DFT results

anatase (TiO2), zinc-for-titanium substitution, charge -1, spin 1/2, about C2v symmetry, nucleus: Zn with 6 O at 2.01 to 2.21 Å, part of the defect, 2.21 Å from the atom with the most spin | hybrid DFT (HSE06) (remark: this charge is never the stable one; the isotropic part lacks core polarization) | principal ⁶⁷Zn hyperfine value (smallest in size) -5.31 MHz | principal ⁶⁷Zn hyperfine value (middle in size) -5.32 MHz | principal ⁶⁷Zn hyperfine value (largest in size) -6.97 MHz
wurtzite ZnO (P6_3mc), osmium-for-zinc substitution, charge +3, spin 1/2, about Cs symmetry, nucleus: Zn with 4 O at 1.95 to 2.08 Å, 3.43 Å from the atom with the most spin | hybrid DFT (HSE06) (remark: the isotropic part lacks core polarization) | principal ⁶⁷Zn hyperfine value (smallest in size) 5.62 MHz | principal ⁶⁷Zn hyperfine value (middle in size) 5.73 MHz | principal ⁶⁷Zn hyperfine value (largest in size) 8.08 MHz